## clean (001) surface of germanium with 2×1 periodicity, reaction Ga(C2H5)3(g) → Ga(C2H5)2* + C2H5* (dissociative adsorption; the two halves go to the two atoms of one dimer) at whichever two nearby dimer atoms give the lowest path (bare Ge and bare Ge), lateral cell area of 2.56 nm²
r²SCAN+rVV10 results
r(Ga-Ge), bond formed, in the product geometry: 2.43 Å
r(C-Ge), bond formed, in the product geometry: 1.99 Å

## solid Pt(C8H5F3NO)2 (C8H5F3NO has SMILES [O-]C(=Cc1ccccn1)C(F)(F)F), molecular crystal, space group P-1, 2 formula units per primitive cell
r²SCAN+rVV10//rev-vdW-DF2 results
remark: the same calculation in rev-vdW-DF2 missed its lab check on differences between like compounds; melting and decomposition are ignored
common logarithm of the equilibrium vapor pressure in Pa at 25 °C: -9.9
common logarithm of the equilibrium vapor pressure in Pa at 150 °C: -1.8
common logarithm of the equilibrium vapor pressure in Pa at 200 °C: 0.3
common logarithm of the equilibrium vapor pressure in Pa at 250 °C: 1.9
sublimation point at 1 Torr: 531 K

## isolated slab with 8 metal-atom layers built from bulk P42/nmc Hf0.5Zr0.5O2 in the (112) orientation, indexed using lattice parameters 3.6, 3.6 and 5.2 Å, alternating planes of hafnium and zirconium, uptake of 3 HF per 37 Å² cell on each face
r²SCAN+rVV10 results
remark: not checked against measurements; it may have no barrier to the lower form; only metastable
energy relative to the most stable structure found for this film: 60 meV per cation

## hydroxylated Al2O3(0001) of the α phase, with 15.3 bridging OH groups per nm², reaction O-H* + Ta(OEt)5 → O-Ta(OEt)4* + EtOH (first ligand exchange), lateral cell size 1.37 nm²
RPBE//r²SCAN+rVV10 results
remark: r2SCAN+rVV10 missed its lab check on barriers; crowded by its periodic images
barrier height ΔE‡ referenced to the adsorbed reactant state: 0.60 eV
transition state energy ETS referenced to the non-interacting reactants: 1.19 eV
E(TS) − E(adsorbed products): 0.57 eV